vdW-DF-cx predicts that PbGe2H6 in C2/m, #12 (remark: doubtful: it includes the strain energy of another functional's geometry) has a formation energy per atom of 0.2 eV/atom.

WC gives AlFeMnMo in F-43m, #216 a formation energy per atom of -0.2 eV/atom.

DFT (PBEsol) gives SrAu2Zn2 in P4/nmm a formation energy per atom of -0.5 eV/atom.

PET-OMat-S (machine-learned potential) predicts that Ga2PdIr2MnTi2 in P-4m2, #115 has a formation energy per atom of -0.7 eV/atom.